crystal & case & theory & remark & ΔBE(Ti 2p3/2) vs. the substrate peak [eV] \\
\hline
bare C54-TiSi2(001) & surface Ti atom (bonded to 8 Si; 0.1 Å below the surface's top heavy atom; one of 8 alike) & RPBE ΔSCF on r2SCAN+rVV10 geometries & its lab check passed, but had no case like this; the thin slab distorts; the surface is metastable, as it has a lower form & 0.36 \\
clean TiN(100) surface & surface Ti atom (bonded to 5 N, and to Si of the adsorbate; level with the adsorbate-free surface's top heavy atom) beside reacted SiH2Cl2 (split into ClH2Si (on Ti) and Cl (on Ti)), surface coverage 0.86 nm⁻² & RPBE ΔSCF on r2SCAN+rVV10 geometries & its lab check passed, but had no case like this; other products may be lower & 0.01 \\